Simulation summary

Q: What does LAK give for substitutional Cl at the O site in an amorphous HfO<sub>2</sub> stack between TiN(001) electrodes with 5.2 extra O/nm² (amorphous HfO<sub>2</sub> region, 9.6 Å away from the last atomic plane of the electrode at interface 1, bonded to 4×Hf, 8.6×10¹³ cm⁻²) (remark: one site in one model; not checked against measurements)?
A: The E<sub>form</sub> (E<sub>F</sub> = electrode Fermi level, μ referenced to molecular Cl<sub>2</sub> and O<sub>2</sub>) is 4.49 eV.